Simulation summary

r²SCAN run on ZnCr4AsS4 (P3m1) finished: calculated energy band gap = 0.00 eV
r²SCAN run on TaRu2Be (Fm-3m) finished: calculated energy band gap = 0.00 eV
r²SCAN run on TaPt2Be (P4/mmm) finished: calculated energy band gap = 0.00 eV
r²SCAN run on Be5Zn7P8 (P-4m2) finished: calculated energy band gap = 1.01 eV
r²SCAN run on Ta6AuIn (P4/mmm) finished: calculated energy band gap = 0.00 eV
r²SCAN run on Hf7SiO16 (F-43m) finished: calculated energy band gap = 4.78 eV
r²SCAN run on Sc2Ti2Cu2O (I4/mmm) finished: calculated energy band gap = 0.00 eV
r²SCAN run on MgIn2SnN4 (Pmn2_1) finished: calculated energy band gap = 0.86 eV